{"formula": "lutetium orthoaluminate", "sg": "Imma", "case": "p-type carriers", "xc": "r²SCAN+SOC", "absolute Seebeck coefficient S(T = 900 K) at doping level N = 1e+18 cm⁻³ [μV K⁻¹]": 827, "absolute Seebeck coefficient S(T = 900 K) at doping level N = 1e+19 cm⁻³ [μV K⁻¹]": 628, "absolute Seebeck coefficient S(T = 900 K) at doping level N = 1e+20 cm⁻³ [μV K⁻¹]": 431, "absolute Seebeck coefficient S(T = 900 K) at doping level N = 1e+21 cm⁻³ [μV K⁻¹]": 239}
{"formula": "BiGaO₂S", "sg": "P4mm", "case": "p-type carriers", "xc": "r²SCAN+SOC", "absolute Seebeck coefficient S(T = 600 K) at doping level N = 1e+18 cm⁻³ [μV K⁻¹]": 744, "absolute Seebeck coefficient S(T = 600 K) at doping level N = 1e+19 cm⁻³ [μV K⁻¹]": 546, "absolute Seebeck coefficient S(T = 600 K) at doping level N = 1e+20 cm⁻³ [μV K⁻¹]": 354, "absolute Seebeck coefficient S(T = 600 K) at doping level N = 1e+21 cm⁻³ [μV K⁻¹]": 191}
{"formula": "calcium lutetium oxide (CaLu₂O₄)", "sg": "Cmcm", "xc": "HSE", "ε_∞": 3.71, "refractive index n": 1.93, "birefringence δ": 0.082, "reflectance R (hν < E_g)": 0.100, "electronic polarisability [Å³ per formula unit]": 10.6}
{"formula": "CsNa₂Cl₃·2H₂O", "sg": "C2/c", "xc": "r²SCAN", "Cs RMS displacement per axis at 298 K [angstrom]": 0.173, "Na RMS displacement per axis at 298 K [angstrom]": 0.158, "O RMS displacement per axis at 298 K [angstrom]": 0.162, "H RMS displacement per axis at 298 K [angstrom]": 0.205, "Cl RMS displacement per axis at 298 K [angstrom]": 0.155}
{"formula": "BaCoO₅Te", "sg": "C2/c", "xc": "HSE", "ε_∞": 3.68, "refractive index n": 1.92, "birefringence δ": 0.072, "reflectance R (hν < E_g)": 0.099, "electronic polarisability [Å³ per formula unit]": 13.0}
{"formula": "sodium silver fluoride (NaAgF₄)", "sg": "I4/mcm", "xc": "r²SCAN", "computed bandgap [eV]": 1.84}
{"formula": "Hg-1201", "sg": "P4/mmm", "xc": "r²SCAN", "E_hull [meV/atom]": 0.0, "energy of cohesion [eV per atom]": 4.30, "ρ_calc [g cm⁻³]": 6.87, "spin-orbit-corrected formation energy per atom [eV per atom]": -1.835}
{"formula": "zinc hafnium nitride (ZnHfN₂)", "sg": "I4̄2d", "xc": "r²SCAN", "remark": "signs depend on the cell's orientation", "electronic contribution to the electro-optic coefficient r63 [pm/V]": -2.50, "electronic contribution to the electro-optic coefficient r41 [pm/V]": -2.38}